Q: What does r2SCAN-L give for Va_{Mo}⁰ in V6MoFe in P4/mmm (32-atom cell, from the pure elements) (remark: doubtful: it includes the strain energy of another functional's geometry)?
A: The E_form is 3.44 eV.

Task: estimate the BEEF-vdW result for Zr_{Ta} (site 2 of 3) in TiTa3Mo4 in P4/mmm (1 in 12).
Answer: energy of substitution 0.67 eV

Task: estimate the HSE06 result for Y5Sc3As2P6 in R-3m.
Answer: E_form -1.75 eV atom⁻¹

Task: estimate the PBEsol result for the (110) surface of Co2CuAl2 in I4/mmm (4.0 Å film).
Answer: magnetization M 0.44 μ_B/atom